{"compound": "In6Ca2BaO12", "space_group": "#174", "method": "HSE", "net moment [μB/atom]": 0.00}
{"compound": "In3HfMg2 (001)", "space_group": "#123", "method": "r²SCAN", "surface energy [J/m2]": 0.73}